Computed values

Formula; Space group; System; Theory; Remark; Result
cubic Al2Mo; Fm-3m, cubic; -; DFT (PBE); -; "DOS within ~0.2 eV of E_F 0.964 states/eV per atom; Fermi-surface average of v_F 3.883 10⁵ m/s; electron spin polarization in an energy window around E_F -14.09 %"
TiNiSi2; P4/mmm; +2% biaxial strain in the (001) plane; DFT (PBEsol); -; "DOS within ~0.2 eV of E_F 0.457 states/eV per atom; Fermi-surface average of v_F 4.396 10⁵ m/s; E(ε) − E(0) 7.732 meV/atom; mean in-plane normal stress in the tension-positive convention 5.322 GPa"
PbSi2; C2/m; -; MS2; -; DOS within ~0.2 eV of E_F 0.043 states/eV per atom
monoclinic PtNi5; P2/m, monoclinic; -; optB88-vdW; -; "DOS within ~0.2 eV of E_F 1.681 states/eV per atom; electron spin polarization in an energy window around E_F -74.92 %; maximum spin magnetic moment on a single atom 0.697 Bohr magnetons"
InGa3Te4; P3m1; +1% biaxial strain in the (0001) plane; rev-vdW-DF2; doubtful; DOS within ~0.2 eV of E_F 0.027 states/eV per atom
orthorhombic Sn2PBr; Amm2, orthorhombic; under 1.5 GPa; DFT-LDA; doubtful; DOS within ~0.2 eV of E_F 0.132 states/eV per atom
B2 AuMn; Pm-3m, cubic; -; r2SCAN meta-GGA; not the ground state; "DOS within ~0.2 eV of E_F 0.409 states/eV per atom; Fermi-surface average of v_F 9.293 10⁵ m/s; electron spin polarization in an energy window around E_F -32.45 %; Voigt–Reuss–Hill shear modulus 33.37 GPa; aggregate Young's modulus Y (VRH) 91.74 GPa; second-order elastic constant C11 136.7 GPa"
trigonal WTiS2Se2; P3m1, trigonal; -; r2SCAN+D3(BJ); doubtful; DOS within ~0.2 eV of E_F 0.174 states/eV per atom
Na6ZnSn2; C2/m; +3.6% biaxial strain in the (010) plane, other dimensions held; optB88-vdW; -; DOS within ~0.2 eV of E_F 0.116 states/eV per atom
trigonal W3Co2Ni; P-3m1, trigonal; -; PW91; -; DOS within ~0.2 eV of E_F 0.955 states/eV per atom
hexagonal Y3TiO6; P-62m, hexagonal; under biaxial strain of +0.75% in the (0001) plane; DFT (PBEsol); -; "DOS within ~0.2 eV of E_F 0.470 states/eV per atom; electron spin polarization in an energy window around E_F 69.75 %; maximum spin magnetic moment on a single atom 0.507 Bohr magnetons; E(ε) − E(0) 0.726 meV/atom; mean in-plane normal stress in the tension-positive convention 1.121 GPa"
tetragonal Co2HfSi2; I4/mmm, tetragonal; under biaxial strain of -1.5% in the (001) plane; DFT (PBE); -; "DOS within ~0.2 eV of E_F 0.460 states/eV per atom; E(ε) − E(0) 6.885 meV/atom; mean in-plane normal stress in the tension-positive convention -5.583 GPa"